[r2SCAN+rVV10] Cs₂Te₅ [C2/m]: dielectric factor 1/ε_∞ − 1/ε_0 in the Fröhlich cooling rate = 0.0428
[r2SCAN+rVV10] Ba₂SrSbN [Cmcm]: dielectric factor 1/ε_∞ − 1/ε_0 in the Fröhlich cooling rate = 0.0786